crystal, symmetry, case, method, formation energy from the elements [eV/atom]
MoWGe2Si2, Cmmm, 1 + 1 superlattice, PET-OMat-S (machine-learned potential), -0.19